Computed values

When the etch step (*Ge)2SiF2 + HF(g) → (*Ge)SiF3 + *GeH (HF breaking the Si-Ge back bond; once the site has reacted with 1 F2; Ge in place of three of the site's Si neighbours) on Si(100)-(2×1):F with one F on each dimer atom (in-plane supercell area: 1.18 nm2) is calculated with HSE06-D3(BJ)//r2SCAN+rVV10 (remark: r2SCAN+rVV10 missed its lab check on barriers), the E(TS) − E(adsorbed state) is 1.35 eV, the transition-state energy relative to the separated reactants is 1.10 eV, the backward reaction barrier is 1.98 eV and the overall activation energy, taken as the largest climb from any state to a later one is 1.35 eV.
We ran HISS on the C_i defect in monoclinic hafnium(IV) oxide in P2_1/c, No. 14 (net magnetization 1 μB (q = -3), 0 μB (q = -4), metastable geometry for q = -3) (remark: one charge is never the lowest (negative U); the same atoms are lower as another defect; an unsure charge correction; the host also self-traps holes; such values missed their lab check) and found that its Eem for hole capture at q = -4 (vertical, if radiative) is 3.29 eV and its vertical optical ionization energy, hole to the valence band, initial charge state -3 is 6.01 eV.
When bilayer α-In2Se3 (tetrahedral sides facing away from each other) sliding from AbBcA BaCcB to AbBcA CbAaC stacking (biaxially strained by -2%, stacking written from the bottom layer up, anion sites capitalized) is calculated with rev-vdW-DF2 (remark: not checked against measurements), the 2D elastic stiffness constant C11 of the monolayer is 74.1 N/m and the 2D elastic stiffness constant C12 of the monolayer is 32.2 N/m.
When single Mn atom on freestanding 1T-HfS2 monolayer with two S vacancies at nearest sites on opposite faces (relaxed adsorbed position, 46 atoms per periodic cell of the sheet) is calculated with r2SCAN+rVV10, the highest occupied level relative to vacuum on the atom side is -4.86 eV and the lowest unoccupied level relative to vacuum on the atom side is -4.75 eV.
When the reaction Si-O + HF → Si-F + H-O of one molecule with one Si-O bond in BPSG with an atomic ratio B:P:Si = 3:2:14 (modeled as Si28B6P4O75) (for one representative 1.62 Å Si–O bond, attacked Si coordinated by 4 O, leaving O by 2 Si, Si–O–Si angle 143°) is calculated with rev-vdW-DF2 on r2SCAN+rVV10 geometries (remark: not checked against measurements; the glass is a bond-switching model), the energy of the pre-reaction complex relative to the gas-phase molecule and the bare glass is -0.17 eV.
When the perovskite compound NdAlO3 (T = 0 K, single domain, constant-strain conditions, stress-free R-3c geometry, pseudo-cubic c ≥ b ≥ a) is calculated with r2SCAN+rVV10 with its own Born charges and ε∞ (remark: functionals give different space groups), the εa(0) is 22.4, the b-axis static k value is 22.5 and the static dielectric constant along c is 22.5.
We ran DD-PBE0 on HSE06 geometries on C_Si-Ge_Si in α-quartz silicon(IV) oxide (charge +1, spin 1/2, about C1 symmetry, nucleus: O with 1 Si at 1.66 Å, with the most spin) and found that its isotropic ¹⁷O HFCC is -49.2 MHz, its electron–nuclear dipolar coupling constant T for ¹⁷O (A∥ = A_iso + 2T) is -137 MHz, its nuclear quadrupole coupling constant of ¹⁷O is -16.2 MHz and its N↑ − N↓ in the atom's Voronoi cell is 0.952 electrons.
We ran r²SCAN on S substituting for As at the As-core Lomer edge dislocation in GaAs (gallium monoarsenide) in F-43m, No. 216 (Burgers vector 1/2⟨110⟩, line along ⟨110⟩, glide plane (001), core structure: 5/7 ring, one defect per 16.0 Å of line) (remark: this method missed its lab check in Si; includes the potential of a charged line, which depends on the cell; the crystal between the cell's cores is strongly sheared) and found that its Eb to the dislocation (Eb > 0 attractive), EF − E_VBM = 0.24 eV is 0.39 eV and its Eb to the dislocation (Eb > 0 attractive), EF − E_VBM = 0.37 eV is 0.39 eV.
We ran r²SCAN on a free-standing 0.66 nm diameter [110] nanowire of NbP in I41md (10 atoms per repeat, as Nb5P5) and found that its broken-bond fraction of the ideal bulk-truncated structure (bulk bonds ≤ 3.06 Å) is 33 % and its proportion of under-coordinated atoms in the unrelaxed, as-cut geometry is 90 %.
When the Cr_Al defect in CuAl2 (copper dialuminide) in I4/mcm, No. 140 is calculated with RPBE (remark: not checked against measurements), the formation energy relative to the most stable Cr site in the extreme Cu-rich limit, where a native defect has zero formation energy is 0.00 eV, the formation energy relative to the most stable Cr site in the extreme Al-rich limit, where a native defect has zero formation energy is 0.54 eV and the formation energy relative to the most stable Cr site, at the midpoint of the chemical potential range is 0.00 eV.
We ran LAK on r2SCAN geometries on an O atom (bonded to 1 In and 2 Ga; 3.39 Å from the defect) at an O vacancy (charge 0; the missing O was bonded to 2 In and 1 Ga; nearest metals Ga at 1.7 Å, In at 1.9 Å, In at 2.7 Å, In at 3.5 Å and In at 3.6 Å) in am-InGaZnO4 (remark: such values missed their lab check; a learned potential made the glass) and found that its ¹⁷O QCC (C_Q) is 5.08 MHz.
We ran r2SCAN+rVV10//rev-vdW-DF2 on splitting of Al(CH3)3I* into co-products Al(CH3)2I* and CH3* on the (110) face of molybdenum (remark: the same calculation in rev-vdW-DF2 missed its lab check; an adsorbate has partly split; a pose with a barely broken bond is lower; a reactant or product has no intact minimum; further bonds break past the saddle) and found that its forward activation barrier from the adsorbed reactant is 0.41 eV.